Computed values

With r²SCAN, we obtain for a substitutional B impurity (B<sub>Si</sub>) in Si (most stable geometry for each charge state) a triply degenerate eigenvalue of the elastic dipole tensor (q = -1, E<sub>F</sub> = E<sub>v</sub>, > 0 for dilatation of the crystal) of -11.0 eV.